crystal, space group, system, functional, remark, result
OsPt3Si4Y2, No. 115, (001) plane strained biaxially by +1.2%, PET-OMat-S (machine-learned potential), -, "strain energy per atom 3.144 meV per atom; average in-plane normal stress (+ tensile, − compressive) 2.455 GPa"
TiCuB, P-3m1, -3% biaxial strain in the (0001) plane, PET-MAD-S 1.6 (machine-learned potential), -, "strain energy per atom 20.02 meV per atom; average in-plane normal stress (+ tensile, − compressive) -9.500 GPa"
21H-SiC, P3m1, +3% biaxial strain in the (0001) plane, r2SCAN+D3(BJ), -, "strain energy per atom 33.99 meV per atom; average in-plane normal stress (+ tensile, − compressive) 16.70 GPa"
Mn2GeSe4, I-42m, -0.8% uniaxial strain along [001], MACE-MPA-0 (machine-learned potential), -, "strain energy per atom 0.082 meV per atom; σ (uniaxial, tension positive) -0.121 GPa"
Mo2V7, No. 12, (100) plane strained biaxially by +2.25%, PET-MAD-S 1.6 (machine-learned potential), -, "strain energy per atom 10.76 meV per atom; average in-plane normal stress (+ tensile, − compressive) 5.495 GPa"
Hf5MoCo4, P4/mmm, +3% shear strain between [100] and [001], CHGNet 0.3.0 (machine-learned potential), -, strain energy per atom 0.579 meV per atom; shear stress τ 0.323 GPa
Ga2In, No. 139, (001) plane strained biaxially by +3%, r2SCAN+SOC, "doubtful: the k-mesh, or the interpolation on it, may be too coarse", "strain energy per atom 11.07 meV per atom; average in-plane normal stress (+ tensile, − compressive) 1.940 GPa"
Al4CoU, No. 189, +3% axial strain in the [0001] direction, MACE-MPA-0 (machine-learned potential), -, "strain energy per atom 6.604 meV per atom; σ (uniaxial, tension positive) 4.341 GPa"